Calculated properties

gaseous IrMeF2⁺, quartet, cation of: difluoro(methyl)iridium
functional: ωB97X-D3(BJ)
net atomic charge of iridium in the Hirshfeld scheme: 0.94 e
Hirshfeld (stockholder) charge of the coordinated methyl group: 0.26 e
charge on each fluorine atom by Hirshfeld partitioning: -0.10 e
Hirshfeld spin population on the Ir atom: 2.37
spin population on the CH₃ ligand from Hirshfeld analysis: 0.04
unpaired spin population on each fluorine from Hirshfeld analysis: 0.30

gaseous Ir(OMe), name: methoxoiridium
functional: ωB97X-D3(BJ)
net atomic charge of iridium in the Hirshfeld scheme: 0.12 e
methoxy group Hirshfeld charge q(OMe): -0.12 e
Hirshfeld spin population on the Ir atom: 1.81
methoxido ligand spin population from Hirshfeld analysis: 0.19

gaseous IrHF2⁻, doublet, anion of: difluorohydridoiridium
functional: ωB97X-D3(BJ)
net atomic charge of iridium in the Hirshfeld scheme: -0.14 e
net atomic charge of hydrogen in the Hirshfeld scheme: -0.07 e
charge on each fluorine atom by Hirshfeld partitioning: -0.39 e
Hirshfeld spin population on the Ir atom: 0.88
Hirshfeld spin population on the H atom: -0.01
unpaired spin population on each fluorine from Hirshfeld analysis: 0.06

gaseous Ir(MeCp)(CO)⁻, doublet, anion of: carbonyl(methylcyclopentadienyl)iridium
functional: ωB97X-D3(BJ)
net atomic charge of iridium in the Hirshfeld scheme: -0.15 e
Hirshfeld charge on the MeCp ligand: -0.46 e
Hirshfeld (stockholder) charge of bound CO: -0.39 e
Hirshfeld spin population on the Ir atom: 0.69
Hirshfeld spin on the C₅H₄Me ligand: 0.15
Hirshfeld spin population of the CO ligand: 0.15

gaseous IrCl2(OH)⁺, doublet, cation of: dichloro(hydroxo)iridium
functional: ωB97X-D3(BJ)
net atomic charge of iridium in the Hirshfeld scheme: 0.55 e
charge on each chlorine atom by Hirshfeld partitioning: 0.17 e
OH group charge (Hirshfeld): 0.11 e
Hirshfeld spin population on the Ir atom: 0.68
unpaired spin population on each chlorine from Hirshfeld analysis: 0.17
Hirshfeld spin population of the OH ligand: -0.01

gaseous Ir(O2CH)2⁺, triplet, cation of: bis(formato)iridium
functional: ωB97X-D3(BJ)
net atomic charge of iridium in the Hirshfeld scheme: 0.80 e
Hirshfeld charge on each formato ligand: 0.10 e
Hirshfeld spin population on the Ir atom: 1.78
Hirshfeld spin population on each formato ligand: 0.11

gaseous IrMe2, name: dimethyliridium
functional: ωB97X-D3(BJ)
net atomic charge of iridium in the Hirshfeld scheme: 0.16 e
Hirshfeld charge on each CH3 ligand: -0.08 e
Hirshfeld spin population on the Ir atom: 0.98
Hirshfeld spin density on each methyl ligand: 0.01

gaseous IrI(CO)2, name: dicarbonyliodoiridium
functional: ωB97X-D3(BJ)
net atomic charge of iridium in the Hirshfeld scheme: 0.07 e
net atomic charge of iodine in the Hirshfeld scheme: -0.13 e
Hirshfeld charge on each CO ligand: 0.03 e

gaseous IrO(OH), name: hydroxooxoiridium
functional: ωB97X-D3(BJ)
net atomic charge of iridium in the Hirshfeld scheme: 0.21 e
net Hirshfeld charge on the single-atom oxygen ligand of the central iridium: -0.18 e
OH group charge (Hirshfeld): -0.03 e

gaseous IrF4⁻, triplet, anion of: iridium tetrafluoride
functional: ωB97X-D3(BJ)
net atomic charge of iridium in the Hirshfeld scheme: 0.29 e
charge on each fluorine atom by Hirshfeld partitioning: -0.32 e
Hirshfeld spin population on the Ir atom: 1.60
unpaired spin population on each fluorine from Hirshfeld analysis: 0.10

gaseous IrF(NH2), name: amidofluoroiridium
functional: ωB97X-D3(BJ)
remark: a ground state's spin is unsure
net atomic charge of iridium in the Hirshfeld scheme: 0.16 e
net atomic charge of fluorine in the Hirshfeld scheme: -0.22 e
stockholder (Hirshfeld) charge on the amido ligand: 0.07 e
Hirshfeld spin population on the Ir atom: 0.93
Hirshfeld spin population on the F atom: 0.09
net spin population on the amido moiety in the Hirshfeld scheme: -0.02

gaseous IrCl(CO)2, name: dicarbonylchloroiridium
functional: ωB97X-D3(BJ)
net atomic charge of iridium in the Hirshfeld scheme: 0.13 e
net atomic charge of chlorine in the Hirshfeld scheme: -0.20 e
Hirshfeld charge on each CO ligand: 0.03 e

gaseous Ir(SiH3)(CO)2⁻, doublet, anion of: dicarbonyl(silyl)iridium
functional: ωB97X-D3(BJ)
net atomic charge of iridium in the Hirshfeld scheme: -0.27 e
Hirshfeld partial charge on the silyl ligand: -0.29 e
Hirshfeld charge on each CO ligand: -0.22 e
Hirshfeld spin population on the Ir atom: 0.42
spin population on the SiH3 fragment from Hirshfeld analysis: 0.11
spin population of each coordinated CO from Hirshfeld analysis: 0.23

gaseous IrF2, name: iridium difluoride
functional: ωB97X-D3(BJ)
net atomic charge of iridium in the Hirshfeld scheme: 0.45 e
charge on each fluorine atom by Hirshfeld partitioning: -0.23 e
Hirshfeld spin population on the Ir atom: 2.55
unpaired spin population on each fluorine from Hirshfeld analysis: 0.22

gaseous IrO2I2⁺, singlet, rearranged, cation of: diiododioxoiridium
functional: ωB97X-D3(BJ)
net atomic charge of iridium in the Hirshfeld scheme: 0.58 e
charge on each oxygen atom by Hirshfeld partitioning: -0.14 e
lowest Hirshfeld partial charge on any I atom: 0.25 e
highest net charge on an individual iodine atom from Hirshfeld population analysis: 0.45 e

gaseous IrF2(OH), name: difluoro(hydroxo)iridium
functional: ωB97X-D3(BJ)
net atomic charge of iridium in the Hirshfeld scheme: 0.50 e
charge on each fluorine atom by Hirshfeld partitioning: -0.22 e
OH group charge (Hirshfeld): -0.06 e
Hirshfeld spin population on the Ir atom: 1.48
unpaired spin population on each fluorine from Hirshfeld analysis: 0.18
Hirshfeld spin population of the OH ligand: 0.15

gaseous Ir(CO)(PMe3)⁻, singlet, anion of: carbonyl(trimethylphosphine)iridium
functional: ωB97X-D3(BJ)
net atomic charge of iridium in the Hirshfeld scheme: -0.44 e
Hirshfeld (stockholder) charge of bound CO: -0.41 e
Hirshfeld charge on the trimethylphosphine ligand: -0.15 e

gaseous IrOF4⁺, singlet, cation of: tetrafluorooxoiridium
functional: ωB97X-D3(BJ)
net atomic charge of iridium in the Hirshfeld scheme: 1.11 e
net atomic charge of oxygen in the Hirshfeld scheme: 0.09 e
charge on each fluorine atom by Hirshfeld partitioning: -0.05 e

gaseous IrO2(OH)2, name: dihydroxodioxoiridium
functional: ωB97X-D3(BJ)
net atomic charge of iridium in the Hirshfeld scheme: 0.72 e
stockholder (Hirshfeld) charge on each O atom attached solely to the central Ir: -0.25 e
lowest Hirshfeld group charge among the hydroxyl ligands: -0.11 e
maximum Hirshfeld charge among the hydroxo ligands: -0.10 e
Hirshfeld spin population on the Ir atom: 0.39
Hirshfeld spin population ρ_spin of each single-atom O substituent on the central Ir: 0.31

gaseous IrCp(N2), name: (cyclopentadienyl)(dinitrogen)iridium
functional: ωB97X-D3(BJ)
net atomic charge of iridium in the Hirshfeld scheme: 0.01 e
Hirshfeld charge on the Cp ligand: 0.00 e
Hirshfeld charge on the dinitrogen ligand: -0.02 e
Hirshfeld spin population on the Ir atom: 1.41
sum of Hirshfeld atomic spin populations over the Cp ligand: 0.39
Hirshfeld spin population on the dinitrogen ligand: 0.21

gaseous IrBr2⁺, quintet, cation of: iridium dibromide
functional: ωB97X-D3(BJ)
remark: a ground state's spin is unsure
net atomic charge of iridium in the Hirshfeld scheme: 0.64 e
charge on each bromine atom by Hirshfeld partitioning: 0.18 e
Hirshfeld spin population on the Ir atom: 2.85
unpaired spin population on each bromine from Hirshfeld analysis: 0.57

gaseous Ir(EtCp)(cod), name: (1,5-cyclooctadiene)(ethylcyclopentadienyl)iridium
functional: ωB97X-D3(BJ)
net atomic charge of iridium in the Hirshfeld scheme: 0.19 e
Hirshfeld partial charge on the C5H4Et ligand: 0.01 e
Hirshfeld charge on the 1,5-cyclooctadiene ligand: -0.20 e

gaseous IrCl4, name: iridium tetrachloride
functional: ωB97X-D3(BJ)
net atomic charge of iridium in the Hirshfeld scheme: 0.36 e
charge on each chlorine atom by Hirshfeld partitioning: -0.09 e
Hirshfeld spin population on the Ir atom: 1.90
unpaired spin population on each chlorine from Hirshfeld analysis: 0.28

gaseous IrOF2, name: difluorooxoiridium
functional: ωB97X-D3(BJ)
net atomic charge of iridium in the Hirshfeld scheme: 0.56 e
net atomic charge of oxygen in the Hirshfeld scheme: -0.17 e
charge on each fluorine atom by Hirshfeld partitioning: -0.20 e
Hirshfeld spin population on the Ir atom: 0.59
Hirshfeld spin population on the O atom: 0.37
unpaired spin population on each fluorine from Hirshfeld analysis: 0.02

gaseous Ir(Me-amd)(CO)⁻, doublet, rearranged, anion of: carbonyl(N,N'-dimethylacetamidinato)iridium
functional: ωB97X-D3(BJ)
net atomic charge of iridium in the Hirshfeld scheme: -0.12 e
Hirshfeld spin population on the Ir atom: 1.04

gaseous Ir(CO)(NH3), name: ammine(carbonyl)iridium
functional: ωB97X-D3(BJ)
net atomic charge of iridium in the Hirshfeld scheme: -0.16 e
Hirshfeld (stockholder) charge of bound CO: -0.13 e
Hirshfeld partial charge of the ammonia ligand: 0.29 e
Hirshfeld spin population on the Ir atom: 1.03
Hirshfeld spin population of the CO ligand: -0.04
Hirshfeld spin on the ammonia ligand: 0.00

gaseous IrCp(C2Me2)(CO), name: (2-butyne)(carbonyl)(cyclopentadienyl)iridium
functional: ωB97X-D3(BJ)
net atomic charge of iridium in the Hirshfeld scheme: 0.12 e
Hirshfeld charge on the Cp ligand: 0.01 e
Hirshfeld charge on the 2-butyne ligand: -0.05 e
Hirshfeld (stockholder) charge of bound CO: -0.08 e

gaseous Ir(C5Me5)(C2H4)2, name: bis(ethylene)(pentamethylcyclopentadienyl)iridium
functional: ωB97X-D3(BJ)
net atomic charge of iridium in the Hirshfeld scheme: 0.20 e
Hirshfeld charge on the pentamethylcyclopentadienyl ligand: 0.08 e
Hirshfeld charge on each ethylene ligand: -0.14 e

gaseous Ir(thd)⁻, doublet, anion of: (2,2,6,6-tetramethyl-3,5-heptanedionato)iridium
functional: ωB97X-D3(BJ)
remark: a ground state's spin is unsure
net atomic charge of iridium in the Hirshfeld scheme: -0.44 e
Hirshfeld charge on the 2,2,6,6-tetramethyl-3,5-heptanedionato ligand: -0.55 e
Hirshfeld spin population on the Ir atom: 0.95
Hirshfeld spin population on the 2,2,6,6-tetramethyl-3,5-heptanedionato ligand: 0.05

gaseous Ir(OH)3⁺, doublet, cation of: trihydroxoiridium
functional: ωB97X-D3(BJ)
net atomic charge of iridium in the Hirshfeld scheme: 0.79 e
lowest Hirshfeld group charge among the hydroxyl ligands: 0.06 e
maximum Hirshfeld charge among the hydroxo ligands: 0.08 e
Hirshfeld spin population on the Ir atom: 0.85
lowest integrated spin density on one hydroxyl ligand (Hirshfeld partitioning): 0.03
highest Hirshfeld spin population ρ_spin on a single OH ligand: 0.10

gaseous IrCp(CO)(NH3), name: ammine(carbonyl)(cyclopentadienyl)iridium
functional: ωB97X-D3(BJ)
net atomic charge of iridium in the Hirshfeld scheme: -0.03 e
Hirshfeld charge on the Cp ligand: -0.09 e
Hirshfeld (stockholder) charge of bound CO: -0.18 e
Hirshfeld partial charge of the ammonia ligand: 0.29 e

gaseous Ir(CO)2⁺, singlet, cation of: dicarbonyliridium
functional: ωB97X-D3(BJ)
remark: a ground state's spin is unsure; the ion may have a lower form
net atomic charge of iridium in the Hirshfeld scheme: 0.54 e
Hirshfeld charge on each CO ligand: 0.23 e